First-principles data

Crystal, Symmetry, Functional, Remark, E_f [eV atom⁻¹], observed
ScInGa2O6, R3, DFT-PBEsol, -, -2.3, -
W3NbS7Se, P3m1, DFT-PBEsol, doubtful: it includes the strain energy of another functional's geometry, -1.0, -
MgCN2, R-3m, MACE-MPA-0 (machine-learned potential), -, -0.7, formation enthalpy -60.3 kcal/mol (298 K)
MnCoSn4, I422, DFT-PBE, not the ground state, 0.0, -